Calculated properties

Calculations on C on Si's site next to O on C's site in 4H-SiC in P63mc (4H polytype, charge +2, Cs symmetry) with HSE06 at r²SCAN's lattice yield a mean distance from C to 3 C neighbours (for the defect's C) of 1.520 Å and a mean distance from O to 3 Si neighbours (for the defect's O) of 1.840 Å.